DFT results

HSE run on InGaZnO4 (P2/m), N on O's site next to a vacancy of O, an ordered alloy (remark: N_O–v_O(+6) may not be converged) finished: metastable (6+/5+) thermodynamic transition level above the valence band edge = 0.88 eV, metastable (6+/5+) thermodynamic transition level below the conduction band edge = 2.10 eV
r²SCAN run on WB4 (P63/mmc), (10-11) surface, ending in B over 2 B finished: displacement of surface boron atoms away from the middle of the slab = -0.51 angstrom